First-principles data

| formula | symmetry | case | method | remark | result |
|---|---|---|---|---|---|
| Rh | Fm-3m | Ru randomly substituted for Rh, mean over directions with stationary atoms, 5.8 defects for every 100 sites of the host lattice | r²SCAN + Kubo-Greenwood on PBEsol geometries | - | residual electrical resistivity 3.0 μΩ cm; ρ_res/c (c = defect concentration) 0.52 μΩ cm per % of sites |
| V_Ga near the interface of Al2SiO5 with the (0001) face of GaN | - | GaN (0001) Ga-face against Al2SiO5, interface 1, 6.1 Å into GaN, site bonded to 4 N | TASK | one site in one model; a broken-symmetry spin state; the same calculation in HSE06 missed its lab check | spacing of the (q/q−1) and (q+1/q) charge transition levels, U_eff = ε(q/q−1) − ε(q+1/q), at q = 0 0.84 eV |
| GaN(0001) at an Cl coverage of 3/4 relative to the outermost Ga atoms | - | one impact of a neutral 15 eV Ar atom, polar angle 0°, aim 0.1 Å from highest Ga, trajectory clearing an Cl at 1.8 Å above the top by 1.78 Å and an Cl at 1.8 Å above the top by 1.85 Å, T_slab = 0 K | r²SCAN molecular dynamics | not checked against measurements; one trajectory, not a mean | post-relaxation number of broken bonds between the remaining slab atoms 6; new-bond count of the slab between retained atoms, after relaxing 3 |
| TiSi | Pnma | Zr-for-Ti substitution (Zr_Ti) | PBEsol on r²SCAN geometries | not checked against measurements | Zr impurity formation energy, referenced to bulk Zr and bulk Ti -0.04 eV |
| C-doped BP (F-43m, 3.12% of B sites substituted, 1.3×10²¹ cm⁻³) | - | periodically repeated neutral dopants, lattice constants fixed at the undoped r2SCAN values, no SOC | HSE06 on r²SCAN geometries | not checked against measurements; the mass is rough, as the band is strongly mixed | Fermi velocity relative to that of the undoped band, corrected for supercell zone folding 0.98 |
| ZrSi | Cmcm | single additional Zr atom, on a Si site, having kicked out the Si atom | PBEsol + dilute-defect thermodynamics | not checked against measurements; may not be converged with the cell's size | effective energy of formation of the defect at low temperature, stoichiometric crystal 8.09 eV |
| polar orthorhombic (Pca21) ZrO2 with Er on 6.25% of the cation sites and compensating vacancies on 1.56% of the O sites | - | (111) film at 0% biaxial strain, one quasi-random Zr30Er2O63 cell, uniform polarization reversal with the polar and spacer layers swapping roles | DFT-r2SCAN | not checked against measurements | polarization switching barrier 32.4 meV per formula unit; energy of the switched state relative to the initial state, with the dopant sites unchanged 14.4 meV per formula unit; ½ΔP on switching, c-axis component 46.0 μC/cm2 |
| amorphous In-Ga-Zn oxide (In:Ga:Zn = 3:1:2) | - | O atom (bonded to 3 Zn; to 1 Ga and 3 Zn without the defect; 3.31 Å from the defect) at interstitial H (charge -1; as a hydroxyl; nearest metals Ga at 2.3 Å, Zn at 2.6 Å, In at 2.7 Å, Ga at 2.8 Å and In at 2.8 Å) | LAK on r²SCAN geometries | such values missed their lab check; a learned potential made the glass; it may ionize in a larger cell; metals trap two of the electrons, and in HSE06 such forms are almost never as stable as charge +1 | ¹⁷O QCC (C_Q) -3.08 MHz |
| bare Ir(111) surface | - | ordered monolayer of the phosphonic acid C12H11O3P (R-PO(OH)2 → RPO3H* + ½ H2, R = biphenyl-4-yl), surface density 5.24 molecules per nm², 2 in each cell | BEEF-vdW on rev-vdW-DF2 geometries | this kind of calculation missed its lab check; such changes were mostly too negative | coating-induced work function change -3.10 eV |
| an O vacancy near the interface of HfSiO4 on Si(001) | - | 0.8 Å into the amorphous HfSiO4 from interface 1, the upper (001) face of Si against HfSiO4, at a site bonded to 2 Si | HISS | one site in one model; one charge is only metastable; a nearby site is lower; a lower state of another sort isn't counted; the same calculation in HSE06 missed its lab check | +1/0 trap level above the silicon valence band edge -0.36 eV |
| AlIn3As4 | P-43m | Nb-for-Al substitution (Nb_Al), ordered alloy | r²SCAN+rVV10 with HSE06 band edges | - | lowest stable charge state q 0.00 e |
| bare AlN(10-10) | - | ordered monolayer of the amine C18H39N (R-NH2 → RNH2*, R = octadecyl) | BEEF-vdW on rev-vdW-DF2 geometries | this kind of calculation missed its lab check; at one density or more, protons moved, so the layer isn't quite the equation's product | surface coverage that minimizes the energy per molecule (out of 2.59, 3.24 and 4.32) 2.59 molecules/nm² |
| a-HfSiO4 | - | reaction Si-O + H2S → Si-SH + H-O of one molecule with one Si-O bond, attack at Si with 4 O nearest neighbors, breaking a typical 1.65 Å bond to O, which has 1 Si and 2 Hf neighbors and bond angles of 95° and 127° with that bond | rev-vdW-DF2 on r²SCAN+rVV10 geometries | the same calculation in r2SCAN+rVV10 missed its lab check on reaction energies; a learned potential made the glass; other bonds change too; the search is unsure in glasses with a metal; the molecule splits at another bond first | energy of reaction from the separated gas molecule and glass, negative when energetically favored 1.86 eV |
| MoS2 in the monolayer limit | - | one impact of a neutral 5 eV F atom, incident along the normal, aimed at a point 0.1 Å from the highest Mo atom, on a line that passes 1.77 Å from S at the top and 1.80 Å from S at the top, slab at 0 K | r²SCAN+rVV10 on r²SCAN geometries | not checked against measurements; one trajectory, not a mean | net reaction energy of the F impact, relaxed slab with F and all ejecta at rest, against the untouched slab and free projectile -1.36 eV |
| oxidation of the Si–Ge bond in the SiGe cluster model Si(GeH3)(OH)F-GeH3 by HO2⁻ in water | - | microsolvated by 3 additional H2O, etchant at 1 M, multistep oxidative route, not the lowest identified | LC-ωPBE-D3(BJ)/SMD//B3LYP-D4 | this method missed its lab check; rough, as a constrained structure stands in for a saddle; ωB97M-V's barriers for Ge and SiGe are far above those from measured etch rates | Gibbs free energy of activation ΔG‡ at 25 °C for the greatest climb from the reactants or any previously reached minimum 44.2 kJ/mol |
| (0001) surface of fluorinated α-Al2O3, 10.2 F atoms/nm² | - | ligand transfer F* + GeCl4 → Cl* + GeFCl3, which hands Cl to a top Al atom (originally bonded to 2 O and 2 F), 1.37 nm² surface cell | transition-state theory on RPBE//r²SCAN+rVV10 | r2SCAN+rVV10 missed its lab check on barriers; the starting site has a lower form | lg(r/s⁻¹) per free surface site at 150 °C, starting from the gas at a pressure of 1 Torr -11.9; lg(r/s⁻¹) per free surface site at 250 °C, starting from the gas at a pressure of 1 Torr -9.5; lg(r/s⁻¹) per free surface site at 350 °C, starting from the gas at a pressure of 1 Torr -7.8 |
| CuAu-ordered GaAlAs2 | P-4m2 | Re on Ga's site, an ordered alloy | DFT-HSE06 | a charge may not be stable | highest stable defect charge state 2 e; lowest stable charge state q -1 e |
| Pb adatom on free-standing single-layer hexagonal BN with a four-atom vacancy (one N plus its three nearest neighbours) whose 6 rim atoms are singly H-terminated | - | - | rev-vdW-DF2 on r²SCAN+rVV10 geometries | not checked against measurements; assumes that the spin changes freely | through-plane migration barrier across the sheet from the landing site 1.79 eV |
| amorphous In2O3 | - | In atom (bonded to 6 O; 2.74 Å from the defect) at interstitial H (charge +1; as a hydroxyl; nearest metals In at 2.6 Å, In at 2.7 Å, In at 2.7 Å, In at 2.9 Å and In at 2.9 Å) | HSE06 on r²SCAN geometries | such values missed their lab check, which had only other elements; a learned potential made the glass | ¹¹⁵In quadrupolar coupling constant C_Q -227 MHz |
| the aqueous oxidation of the Ge-Ge bond of Ge(OGeH3)2(GeH3)-GeH3 (a cluster model of germanium under its native oxide) by HO2⁻ | - | 3 further explicit waters, etchant at 1 mol/L, multistep oxidation | r²SCAN-D4/SMD//B3LYP-D4 | this method missed its lab check | Gibbs free energy of association of the separated reactants into the reactant complex at 25 °C 16.9 kJ/mol; ΔG(INT) vs. separated reactants (adduct, 25 °C) 10.0 kJ/mol; G(TS2) − G(separated reactants) at 25 °C (TS2: Ge–O formation, Ge–Ge and O–O cleavage) 26.7 kJ/mol; ΔG(separated reactants → product complex) at 25 °C -362.9 kJ/mol |
| β-Si3N4 | - | Sc-for-Si substitution (Sc_Si), net charge 0, electron spin 1/2, roughly Cs local symmetry | DD-PBE0 on HSE06 geometries | - | N↑ − N↓ summed over all N atoms 1.00 electrons; N↑ − N↓ summed over all Sc atoms -0.01 electrons; N↑ − N↓ summed over all Si atoms 0.00 electrons |
| adsorbate-free amorphous HfO2 | - | etch step Br2(g) → Br (on 1 Hf and 1 O) + Br (on 1 Hf) (Br2 breaking its Br-Br bond), 1.19 nm² surface cell | transition-state theory on HSE06-D3(BJ)//r²SCAN+rVV10 | not checked against measurements; a lower path may exist; one patch of a glass that a learned potential made | log10 of the barrier-crossing rate constant in s⁻¹ from the initial state, 25 °C 11.4; log10 of the barrier-crossing rate constant in s⁻¹ from the initial state, 250 °C 11.9; log10 of the barrier-crossing rate constant in s⁻¹ from the initial state, 600 °C 12.1 |
| clean Ge(001)-2x1 | - | reaction SbH3(g) → SbH2* + H* (dissociative adsorption; SbH2 goes to the Ge atom and H to the Sn atom) at the two atoms of one dimer (bare Ge and bare Sn), 2.56 nm² surface cell | r²SCAN+rVV10 | - | zero-point energy correction to the activation energy from the adsorbed state -0.08 eV; ZPE correction to the transition state energy, referenced to the separated reactants -0.03 eV; ZPE(adsorbed state before reaction) − ZPE(separated reactants) 0.05 eV; ZPE correction to the reaction energy, separated reactants → product 0.03 eV |
| c-Si | - | Co–In complex (Co_i–In_Si), charge 0, spin 1, about C3v symmetry, nucleus: Si with 4 Si at 2.33 to 2.39 Å and 1 Co at 2.46 Å, 2.46 Å from the atom with the most spin, mean of 3 alike | r²SCAN on HSE06 geometries | the isotropic part lacks core polarization | isotropic hyperfine interaction with the ²⁹Si nucleus -9.77 MHz; ²⁹Si dipolar hyperfine coupling T (A∥ = a_iso + 2T) 1.17 MHz |